First-principles data

Within r2SCAN, the Mn-F pair (Mn on Co's site and F off-centre on a vacant Co site) in Co (space group Fm-3m) (108-site supercell, 4.25 Å apart, on lattice sites 3.51 Å apart, sharing no host neighbours, F beside 4 Co) is found to have a local magnetic moment on Mn of 3.42 μB and a local magnetic moment on F of 0.09 μB.
Mn diffusion by exchange with a vacancy in N1 V1 (space group P-6m2) (on the V sublattice, in a pair with one V vacancy) was studied in optB86b-vdW on r2SCAN geometries, where its local magnetic moment on Mn in the transition state equals 0.4 μB.
The Mn impurity on the (111) surface of Ir (space group Fm-3m) (unreconstructed (332) vicinal face, close-packed B ledges with triangular microfacets, 12.5 Å terraces, Mn(ad) in an hcp hollow on the terrace, one per 8.1 Å of ledge) was studied in r2SCAN+rVV10 on rescaled PBEsol geometries, where its local magnetic moment on Mn equals 4.1 μB.
C-site Mn in hexagonal Ti₃SiC₂ (titanium silicocarbide) (space group P6₃/mmc, #194) was studied in PBEsol on r2SCAN geometries, where its local magnetic moment on Mn equals 0 μB.
Interstitial Mn in V2AlC (space group P63/mmc) was studied in r2SCAN, where its local magnetic moment on Mn equals 2.40 μB, its relaxation volume ΔV_rel equals 14.1 Å3, its d_min(Mn-Al) equals 2.18 angstrom and its d_min(Mn-V) equals 2.45 angstrom.
Within PBEsol on r2SCAN geometries, a Mn_{V} center in N1 V2 (space group P-31m) is found to have a local magnetic moment on Mn of 1.43 μB.